Calculated properties

- Al4 As5 B1 [R3m]: optB88-vdW orientationally averaged effective hole mass (harmonic average) 0.151 mₑ
- Al3 As1 In1 Sb3 [Pm]: LDA (remark: doubtful: the gap is so narrow that the bands may be inverted) orientationally averaged effective hole mass (harmonic average) 0.115 mₑ
- As2 Ba3 Sb2 Sr1 Zn2 [Pm]: r²SCAN orientationally averaged effective hole mass (harmonic average) 0.215 mₑ, frequency of the highest optical mode at Γ in the computed cell 255.9 cm^-1, enthalpy of mixing ΔH_mix from the P21/m end members Ba2ZnAsSb and Sr2ZnAsSb 5.638 meV atom⁻¹
- Pt4 Sb4 Sc3 Y1 [P-43m]: PBEsol orientationally averaged effective hole mass (harmonic average) 0.196 mₑ, Hill shear modulus 58.13 GPa, VRH Young's modulus 150.4 GPa, frequency of the highest optical mode at Γ in the computed cell 249.5 cm^-1, enthalpy of mixing ΔH_mix from the F-43m end members YPtSb and ScPtSb 8.730 meV atom⁻¹, Hill-averaged Poisson ratio 0.293
- Mg2 O4 Zr1 [C2/m]: optPBE-vdW orientationally averaged effective hole mass (harmonic average) 1.022 mₑ
- C5 Si4 Zr1 [I-4]: PBEsol orientationally averaged effective hole mass (harmonic average) 1.290 mₑ, Hill shear modulus 98.28 GPa, VRH Young's modulus 253.4 GPa, elastic tensor component C11 306.7 GPa, elastic tensor component C12 135.2 GPa
- As2 Ba3 Bi1 [P-62m]: r2SCAN+D3(BJ) orientationally averaged effective hole mass (harmonic average) 0.679 mₑ
- Br1 I1 Nb1 Se2 [P-1]: rVV10 (remark: doubtful) orientationally averaged effective hole mass (harmonic average) 1.429 mₑ
- Ga4Ge2TeSe [I-4]: PBEsol+D3 (remark: doubtful: the gap is so narrow that the bands may be inverted) orientationally averaged effective hole mass (harmonic average) 0.058 mₑ
- LuSc3O6 [R-3]: LDA (remark: doubtful) orientationally averaged effective hole mass (harmonic average) 1.195 mₑ
- Pb2 Se3 Zn1 [Cc]: LDA orientationally averaged effective hole mass (harmonic average) 0.547 mₑ
- Cd2BN2Cl [C2/c]: r²SCAN orientationally averaged effective hole mass (harmonic average) 0.991 mₑ
- GaAlB2N4 [R3m]: AM05 orientationally averaged effective hole mass (harmonic average) 0.645 mₑ
- Mo1 N2 Zn1 [P63/mmc]: TM orientationally averaged effective hole mass (harmonic average) 0.826 mₑ
- In3PAs2 [I-4m2]: r²SCAN orientationally averaged effective hole mass (harmonic average) 0.071 mₑ
- B1 In3 N5 Sc1 [R3m]: LDA orientationally averaged effective hole mass (harmonic average) 0.461 mₑ
- ordered W0.25Mo0.75S2 [P-6m2]: LDA orientationally averaged effective hole mass (harmonic average) 0.671 mₑ, Hill shear modulus 49.97 GPa, VRH Young's modulus 119.9 GPa, elastic tensor component C11 250.3 GPa, elastic tensor component C12 59.55 GPa
- Na1 P1 Se2 [R-3m]: WC (remark: doubtful) orientationally averaged effective hole mass (harmonic average) 0.665 mₑ
- Br5 Ca1 Cl1 Li2 Mg1 [P1]: optB88-vdW orientationally averaged effective hole mass (harmonic average) 1.200 mₑ
- F2 O1 Se1 Y2 [R-3m]: r2SCAN+rVV10 orientationally averaged effective hole mass (harmonic average) 0.700 mₑ
- F6 Na1 Os1 [R-3m]: PBEsol orientationally averaged effective hole mass (harmonic average) 5.181 mₑ, largest on-site spin moment 1.583 μB
- CdBeZn2S4 [P3m1]: r²SCAN orientationally averaged effective hole mass (harmonic average) 0.615 mₑ
- CsMgAs [P4/nmm]: PBEsol orientationally averaged effective hole mass (harmonic average) 0.665 mₑ, Hill shear modulus 16.57 GPa, VRH Young's modulus 39.57 GPa, elastic tensor component C11 59.18 GPa, elastic tensor component C12 7.55 GPa
- Ca4SnN4 [P-1]: r²SCAN (remark: doubtful) orientationally averaged effective hole mass (harmonic average) 3.157 mₑ